crystal, space group, system, functional, remark, result
"P63/mmc Ho(10-10) on P63mc AlN(11-20), fit 4", -, -, r2SCAN+rVV10, -, shortest distance across 2.29 Å; interface dipole -0.00862 eV
aluminum(100) (Fm-3m) grown on barium telluride (100) (Fm-3m), -, -, r2SCAN+rVV10, -, shortest distance across 2.97 Å; interface dipole 1.01 eV
gold(111) (Fm-3m) grown on Ge2ON2(100) (Cmc21), -, -, r2SCAN+rVV10, -, shortest distance across 2.21 Å; interface dipole -3.25 eV
SrBeSi2N4, P-62c, -, r²SCAN, -, density 3.60 g/cm³; energy above competing phases -51 meV/atom; cohesive energy 5.70 eV/atom
Fm-3m LiBr(100) on Fm-3m MnSe(100), -, -, r2SCAN+rVV10 with HSE06 band edges, -, valence offset (film less substrate) -2.66 eV; conduction offset (film less substrate) 1.28 eV
IrLa on top of hafnium silicate, -, -, r2SCAN with HSE06 band edges, a learned potential made the glass; doubtful, hole barrier 5.15 eV
Er5Si3 in contact with silicon(111), -, -, r2SCAN with HSE06 band edges, 4f levels left out, electron barrier 0.303 eV; hole barrier 0.816 eV
ErHf2Os3, P4/mmm, (001) face, r²SCAN, -, surface energy 2.42 J/m²
ordered In0.8Ga0.2N, P21, -, "HSE06 with spin-orbit coupling where it matters, at 300 K", -, density-of-states mass of the electrons in HSE06 0.10 mₑ
magnesium sulfide (100) (Fm-3m)/calcium magnesium nitride (0001) (P-3m1), -, -, r2SCAN+rVV10 with HSE06 band edges, -, valence offset (film less substrate) -1.68 eV; conduction offset (film less substrate) -1.16 eV
barium hexafluoronickelate(IV) (10-10) (R-3m)/Ca4P2O(001) (I4/mmm), -, -, r2SCAN+rVV10 with HSE06 band edges, -, valence offset (film less substrate) -3.47 eV; conduction offset (film less substrate) -1.53 eV
Fm-3m LiBr(100) on P63mc ZnO(11-20), -, -, r2SCAN+rVV10, -, work of separation 1.25 J/m²; shortest distance across 1.89 Å; interface dipole -0.0693 eV
P63/mmc BN(0001) on Pbam Ca2SnO4(010), -, -, r2SCAN+rVV10, -, work of separation 0.695 J/m²; shortest distance across 1.53 Å; interface dipole 1.55 eV
Ge2ON2(110) (Cmc21) grown on silica(10-10) (P3221), -, -, r2SCAN+rVV10, -, shortest distance across 1.75 Å
HfRu(110) (Pm-3m) grown on tin dioxide (100) (P42/mnm), -, -, r2SCAN+rVV10, this method failed a lab check: work of separation, work of separation 4.71 J/m²
lead telluride (100) (Fm-3m)/ScAlN2(010) (Pmc21) [wurtzite (10-10)], -, -, r2SCAN+rVV10 with HSE06 band edges, -, valence offset (film less substrate) 1.10 eV; conduction offset (film less substrate) -2.72 eV
I4/mcm Cr5B3(112) on P63/mmc Li3As(0001), -, -, r2SCAN+rVV10, -, shortest distance across 2.11 Å; interface dipole 2.00 eV
film of nickel diantimonide (110) (Pnnm) on tricalcium tungstate (10-1) (P21/c), -, -, r2SCAN+rVV10 with HSE06 band edges, this method failed a lab check: a barrier's change between two metals on one substrate, electron barrier 1.87 eV; hole barrier 2.75 eV
"InxGa1−xAs (x = 0.5625)/AlAs1−xSbx (x = 0.5625) interface, (001) orientation, at the in-plane lattice constant of In0.625Al0.375As", -, -, HSE06 + SOC, -, electron barrier from the first layer into the second 0.953 eV; hole barrier from the first layer into the second 0.0221 eV; computed first layer's gap 0.540 eV; computed second layer's gap 1.52 eV
titanium(0001) (P63/mmc) grown on copper aluminum diselenide (103) (I-42d), -, -, r2SCAN+rVV10, -, shortest distance across 2.50 Å; interface dipole 0.269 eV
platinum(100) (Fm-3m) grown on lead tetrafluoride (001) (I4/mmm), -, -, r2SCAN+rVV10, this method failed a lab check: work of separation, work of separation 1.09 J/m²
lithium iodide (110) (Fm-3m)/calcium stannate (010) (Pnma), -, -, r2SCAN+rVV10 with HSE06 band edges, -, valence offset (film less substrate) 1.96 eV; conduction offset (film less substrate) 2.71 eV
silver subfluoride (01-11) (P-3m1) grown on tin dioxide (100) (P42/mnm), -, -, r2SCAN+rVV10, this method failed a lab check: work of separation, work of separation 1.06 J/m²
R-3m Sb(0001) on P63/m Si3N4(10-10), -, -, r2SCAN+rVV10, -, shortest distance across 2.11 Å; interface dipole -0.882 eV
film of niobium(110) (Im-3m) on zinc selenide (110) (F-43m), -, -, r2SCAN+rVV10 with HSE06 band edges, this method failed a lab check: a barrier's change between two metals on one substrate, electron barrier 0.457 eV; hole barrier 1.88 eV
potassium hexafluorosilicate (110) (Fm-3m) grown on HfGeTe4(010) (Cmc21), -, -, r2SCAN+rVV10, -, work of separation 0.131 J/m²; shortest distance across 3.28 Å; interface dipole -0.0664 eV
ZnGaAlTiN4, Pc, -, r²SCAN, -, magnetic moment 0.00 μB per atom
ordered ZnTe0.125Se0.25S0.625, P-4, -, r²SCAN, -, magnetic moment 0.00 μB per atom
GaP0.5Sb0.5/AlP on GaAs0.61P0.39(110), -, -, HSE06 + SOC, -, electron barrier from the first layer into the second -0.0692 eV; hole barrier from the first layer into the second 1.50 eV; computed first layer's gap 0.710 eV; computed second layer's gap 2.14 eV
"silicon nitride (0001) (P63/m) grown on gallium phosphide (111)A (F-43m), lattice match 2", -, -, r2SCAN+rVV10, -, work of separation 2.25 J/m²; shortest distance across 1.91 Å; interface dipole 1.53 eV
nickel diantimonide (101) (Pnnm) grown on tellurium trioxide (12-32) (R-3c), -, -, r2SCAN+rVV10, -, shortest distance across 1.93 Å; interface dipole -1.39 eV
"tin dioxide (100) (P42/mnm) grown on silicon(111) (Fd-3m), lattice match 3", -, -, r2SCAN+rVV10, -, work of separation 2.85 J/m²; shortest distance across 1.64 Å; interface dipole 1.08 eV